First-principles data

When GaSe (layered) is measured, the band gap is 2.05 eV. With HSE06+D3(BJ), we obtain for the gallium selenide GaSe in C2/m a calculated E_g of 1.69 eV.
With rVV10, we obtain for TaN2F4 in P-1 (+3% uniaxial strain along [001], other dimensions held) (remark: without LO-TO splitting) a maximum zone-center phonon frequency (no LO-TO splitting) of 2316 cm^-1.
With GGA-PBEsol, we obtain for the magnesium mercury zinc sulfide MgHg2Zn2S5 in Imm2 a hole effective mass m_h* harmonically averaged over directions of 0.337 m_0, a modulus of rigidity (Hill average) of 21.61 GPa, an E_VRH of 58.49 GPa, an isotropic Poisson ratio (VRH) of 0.353 and a polycrystalline P-wave velocity of 4.213 km s⁻¹.
Calculations on Sn3SbO4F3 in R3 with HSE yield a calculated E_g of 3.51 eV.
With GGA-PBEsol, we obtain for CdAl2Se3Te in P1 a calculated E_g of 1.79 eV.
Calculations on the scandium titanium nitride Sc2TiN3 in I4/mmm with SevenNet-l3i5 (machine-learned potential) yield a modulus of rigidity (Hill average) of 136.5 GPa, an E_VRH of 341.5 GPa, a C11 of 403.4 GPa, a C12 of 150.8 GPa, a C13 of 128.8 GPa and a C33 of 429.7 GPa.
With HSE, we obtain for HfPt2In intermetallic in P4/mmm a DOS near E_F (about ±0.2 eV) of 0.376 states/eV per atom and an average Fermi velocity of 6.042 10⁵ m/s.
Calculations on WGa2 intermetallic in Cmcm with DFT-LDA yield a DOS near E_F (about ±0.2 eV) of 0.264 states/eV per atom.
Calculations on Zn2Al intermetallic in Fm-3m with GGA-PBEsol yield a DOS near E_F (about ±0.2 eV) of 0.329 states/eV per atom, an average Fermi velocity of 12.42 10⁵ m/s, a Drude plasma energy ħω_p averaged over directions of 8.850 eV and a mean ρ_0 × λ over crystal directions of 8.067 10⁻¹⁶ Ω m².
With AM05, we obtain for the cadmium zinc sulfide CdZnS2 in Pmn2_1 (remark: doubtful: it includes the strain energy of another functional's geometry) an enthalpy of formation of -0.65 eV/atom.
Calculations on Hg4S2SeTe in R3m with HSE yield a volume per atom of 29.1 Å³/atom.
With HSE, we obtain for Rh2ZnSi in P4/mmm (on the lattice of Rh2ZnAl) a DOS near E_F (about ±0.2 eV) of 0.273 states/eV per atom and an average Fermi velocity of 5.380 10⁵ m/s.